We ran DFT-r2SCAN on the (11-20) surface of Y4CuZn2Ga (R-3m) (4.9 Å film) and found that its DOS within ~0.2 eV of EF is 1.119 states/eV per atom.

We ran DFT-r2SCAN on the RhPtNi2(1 0 0) surface (I-4m2, no. 119) (7.3 Å thick layer) and found that its mean NN distance is 2.514 Å, its slab thickness d between the centres of the outermost atoms is 5.503 Å and its min. internuclear distance is 2.441 Å.

When a barium substitutional on strontium in SrCa2Zn2 (C2/m, no. 12) (sublattice concentration 1/5) is calculated with SOGGA (remark: doubtful: it includes the strain energy of another functional's geometry), the energy of substitution is 0.07 eV.

We ran DFT-r2SCAN on the CaSn2Bi2(0 0 1) surface (Cmcm, no. 63) (9.2 Å thick layer) and found that its DOS within ~0.2 eV of EF is 0.431 states/eV per atom.

We ran DFT-r2SCAN on TlZnCl3 (C2/m) and found that its calculated band gap is 4.36 eV.

When the Ti4Co3Pd(11-20) surface (R-3m, no. 166) (4.2 Å thick layer) is calculated with DFT-PBEsol, the calculated band gap is 0.00 eV.

We ran DFT-PBEsol on La2Rh (R-3m) (remark: doubtful: it relaxed to a cell whose proportions differ from the given one's by over 8%) and found that its ΘD (elastic) is 145.2 K.

We ran HISS on the (11-20) facet of lead monotelluride (PbTe) (P6_3/mmc, no. 194) (13.5 Å thick layer) and found that its calculated direct band gap is 1.247 eV. As measured, bulk PbTe (rocksalt, Fm-3m) has a smallest direct gap of 0.32 eV (300 K).

We ran DFT-HSE06 on the Au4Cu2Zn3(0 0 1) surface (C2/m, no. 12) (17.7 Å thick layer) and found that its calculated band gap is 0.00 eV.

When Co10NiPtAl4 (Imm2, no. 44) is calculated with EAM (force field), the shear sound speed (polycrystalline) is 2.345 km/s and the ΘD (elastic) is 340.0 K.

We ran DFT-HSE06 on a neutral titanium antisite on the lead site (site 1 of 3) in Pb3Hf2TiO9 (P3m1, no. 156) (30-atom simulation cell) (remark: doubtful: the run may have ended in a false, metastable or unconverged electronic or spin state) and found that its calculated width of the largest electronic gap close to EF is 2.202 eV and its calculated occupied-unoccupied gap is 1.742 eV.

We ran DFT-r2SCAN on Na2CdTiO4 (I-4, no. 82) and found that its harmonic mean of the directional hole effective masses is 2.893 m_e.

We ran DFT-HSE06 on Pd substituting for Cu in BeCu2SiTe4 (I-42m) (1 in 8) (remark: doubtful: it includes the strain energy of another functional's geometry) and found that its energy of substitution is 0.37 eV.

When a neutral magnesium antisite on the zinc site (site 3 of 3) in ordered Mg0.5Zn0.5Se (Cm, no. 8) (24 atoms per supercell, pure elements as reference) is calculated with MACE-MPA-0+D3(BJ) (machine-learned potential), the formation energy E_f is -1.13 eV.

We ran DFT-HSE06 on a neutral indium antisite on the copper site in YCuIn5 (P4/mmm, no. 123) (28-atom simulation cell) and found that its DOS within ~0.4 eV of EF is 0.320 states/eV per atom.

We ran r2SCAN+rVV10 on the Co2Pt6Ni(0 1 0) surface (Fmmm, no. 69) (16.8 Å thick layer) and found that its work function φ is 5.44 eV.